First-principles data

formula & symmetry & system & method & remark & net spin on all the Hf atoms [electrons] & net spin on all the O atoms [electrons] & net spin on all the Si atoms [electrons] & net spin on all the Zr atoms [electrons] \\
\hline
ordered Hf$_{0.5}$Zr$_{0.5}$O$_2$ & Pc & complex of a Si-for-Hf substitution and a missing O atom, polar orthorhombic, layer-by-layer Hf/Zr ordering on (001), defect charge +1, total spin 1/2, O site (nearest neighbors: 2 Hf + 2 Zr, avg. 2.19 Å), defect point group ≈ C1 & DD-PBE0 on HSE06 geometries & this charge is never the stable one & 0.28 & 0.30 & 0.00 & 0.41 \\